Computed values

At the the study of a defect in DD-RSH-CAM (with r²SCAN's lattice and size correction) level, H<sub>i</sub> in wurtzite BeTe shows a defect's donor level by DD-RSH-CAM, below the conduction-band bottom of 2.34 eV, a defect's acceptor level by DD-RSH-CAM, above the valence-band top of 0.81 eV, a defect's deepest level by DD-RSH-CAM, from the nearer band edge of 0.81 eV and a formation energy of interstitial H⁺ at the valence-band top, from H2 gas, by DD-RSH-CAM of 1.58 eV.
According to r²SCAN0, Sr16ThHf15O48 [P-1] has a density of 7.70 g/cm³ and an energy above competing phases of 16 meV/atom.